Task: estimate the TASK result for the (100) surface of MgZn2S3 [Cmc21] (17.4 Å film).
Answer: electron affinity (EA) 2.21 eV

Q: What does HSE give for a 2D sheet of Ge2SeTe (remark: doubtful: it relaxed to a cell whose proportions differ from the given one's by over 8%)?
A: The electron affinity (EA) is 3.22 eV.

Q: What does r²SCAN give for a CsCuF3(100) slab [#127] (thickness t = 9.7 Å)?
A: The electron affinity (EA) is 5.70 eV.

Q: What does WC give for the (110) surface of In2Ti2O7 [C2/m] (15.6 Å film)?
A: The electron affinity (EA) is 4.14 eV.